First-principles data

Task: estimate the revPBE result for CrWMo2O12 in #75 (remark: doubtful: it includes the strain energy of another functional's geometry).
Answer: energy of mixing from WMoO6 and CrMoO6 in the P4cc structure 18.09 meV/atom